Computed values

We ran r²SCAN on a single Rh vacancy at the mixed Rh/Si-terminated RhSi(010) surface (MnP type) (surface reconstruction not considered) (remark: not checked against measurements; a lower path may exist) and found that its hop-rate prefactor across [100] (Vineyard, harmonic approximation) is 170 THz and its magnitude of the imaginary phonon frequency at the diffusion saddle point, across [100] is 2.8 THz.
When the Pt vacancy on Al/Pt-terminated fluorite PtAl2(110) (ideal cut) is calculated with r²SCAN (remark: not checked against measurements; a lower path may exist; may not be converged with the cell's size; this ideal face wouldn't be stable in equilibrium), the Vineyard attempt frequency along [-110] is 11 THz and the modulus of the imaginary normal-mode frequency at the saddle-point configuration, jump along [-110] is 1.1 THz.
We ran r²SCAN on the Si adatom on Mo/Si-terminated A15 Mo3Si(100) (ideal surface with the energetically preferred termination) (remark: not checked against measurements) and found that its Vineyard attempt frequency (along the slower of two perpendicular surface axes) is 1.9 THz and its magnitude of the saddle's imaginary frequency (along the slower of two perpendicular surface axes) is 2.2 THz.
When the Ta adatom on Al/Ta-terminated D022 Al3Ta(112) (surface reconstruction not considered) is calculated with r²SCAN (remark: not checked against measurements; its lowest form is Ta on Al's site plus Al adatom; a lower path may exist; uses lower magnetic states in which it wasn't relaxed), the Vineyard attempt frequency along [11-1] is 1.9 THz and the modulus of the imaginary normal-mode frequency at the saddle-point configuration, jump along [11-1] is 1.6 THz.
We ran r²SCAN on the Si vacancy on Ni/Si-terminated fluorite NiSi2(331) (ideal surface with the energetically preferred termination) (remark: not checked against measurements; this ideal face wouldn't be stable in equilibrium) and found that its Vineyard attempt frequency along [-110] is 32 THz and its modulus of the imaginary normal-mode frequency at the saddle-point configuration, jump along [-110] is 2.4 THz.
We ran r²SCAN on the Al adatom on Al/Cu-terminated D513 Cu2Al3(10-10) (ideal cut, lowest-energy termination) (remark: not checked against measurements; this ideal face wouldn't be stable in equilibrium) and found that its hop-rate prefactor across [010] (Vineyard, harmonic approximation) is 4.8 THz and its magnitude of the imaginary phonon frequency at the diffusion saddle point, across [010] is 2.3 THz.
We ran r²SCAN on the Al adatom on the CsCl-type NiAl(211) surface with mixed Al/Ni termination (surface reconstruction not considered) (remark: not checked against measurements) and found that its Vineyard attempt frequency along [01-1] is 17 THz and its modulus of the imaginary normal-mode frequency at the saddle-point configuration, jump along [01-1] is 1.3 THz.
We ran r²SCAN on the copper adatom on the aluminum/copper-terminated (100) face of CuAl (C2/m) (most stable ideal bulk termination, β = 125° cell setting) (remark: not checked against measurements; a lower path may exist; a lower form of the defect may exist; this ideal face wouldn't be stable in equilibrium) and found that its hop-rate prefactor across [0-10] (Vineyard, harmonic approximation) is 140 THz and its magnitude of the imaginary phonon frequency at the diffusion saddle point, across [0-10] is 1.5 THz.
When the Si adatom on Ru/Si-terminated Pnma Ru2Si(010) (surface reconstruction not considered) is calculated with r²SCAN (remark: not checked against measurements; this ideal face wouldn't be stable in equilibrium), the Vineyard attempt frequency along [100] is 6.8 THz and the modulus of the imaginary normal-mode frequency at the saddle-point configuration, jump along [100] is 3.3 THz.
When the Al adatom on the Al/Sc-terminated L1_2 Al3Sc(211) surface (ideal surface with the energetically preferred termination) is calculated with r²SCAN (remark: not checked against measurements; uses lower magnetic states in which it wasn't relaxed), the Vineyard attempt frequency along [01-1] is 33 THz and the modulus of the imaginary normal-mode frequency at the saddle-point configuration, jump along [01-1] is 0.7 THz.
When the Al adatom on Al/Au-terminated fluorite AuAl2(110) (surface reconstruction not considered) is calculated with r²SCAN (remark: not checked against measurements; this ideal face wouldn't be stable in equilibrium), the Vineyard attempt frequency along [-110] is 310 THz and the modulus of the imaginary normal-mode frequency at the saddle-point configuration, jump along [-110] is 2.1 THz.
We ran r²SCAN on the Al adatom on Al/Y-terminated D019 Al3Y(10-10) (ideal surface with the energetically preferred termination) (remark: not checked against measurements) and found that its hop-rate prefactor across [001] (Vineyard, harmonic approximation) is 21 THz and its magnitude of the imaginary phonon frequency at the diffusion saddle point, across [001] is 2.5 THz.
When the Al surface vacancy at the fcc Al (210) surface (surface reconstruction not considered) is calculated with r²SCAN (remark: not checked against measurements; this ideal face wouldn't be stable in equilibrium), the hop-rate prefactor across [001] (Vineyard, harmonic approximation) is 6.1 THz and the magnitude of the imaginary phonon frequency at the diffusion saddle point, across [001] is 2.7 THz.
We ran r²SCAN on the vacancy left by removing one Ru atom from the hcp Ru(10-12) surface (ideal surface with the energetically preferred termination) (remark: not checked against measurements; uses lower magnetic states in which it wasn't relaxed) and found that its hop-rate prefactor across [010] (Vineyard, harmonic approximation) is 120 THz and its magnitude of the imaginary phonon frequency at the diffusion saddle point, across [010] is 3.0 THz.
When the Ni adatom on Al/Ni-terminated D513 Ni2Al3(01-11) (ideal surface with the energetically preferred termination) is calculated with r²SCAN (remark: not checked against measurements; a lower form of the defect may exist; uses lower magnetic states in which it wasn't relaxed; this ideal face wouldn't be stable in equilibrium), the Vineyard attempt frequency along [100] is 7.1 THz and the modulus of the imaginary normal-mode frequency at the saddle-point configuration, jump along [100] is 2.6 THz.
We ran r²SCAN on surface V_Rh on RhAl(211) (CsCl prototype, Al/Rh termination) (surface reconstruction not considered) (remark: not checked against measurements; uses lower magnetic states in which it wasn't relaxed; this ideal face wouldn't be stable in equilibrium) and found that its hop-rate prefactor across [01-1] (Vineyard, harmonic approximation) is 210 THz and its magnitude of the imaginary phonon frequency at the diffusion saddle point, across [01-1] is 1.8 THz.